Calculated properties

tetragonal Al3 Zr1 (space group I4/mmm), randomly located aluminum vacancy defects (V_Al), tetragonal D0_23, overall defect site fraction 5.8/100, or 8% on the aluminum sublattice, frozen lattice, mean over directions
functional: LDA + Kubo-Greenwood on PBEsol geometries
remark: not checked against measurements
residual resistivity: 123 μΩ cm
residual resistivity per defect concentration: 21 μΩ cm per % of sites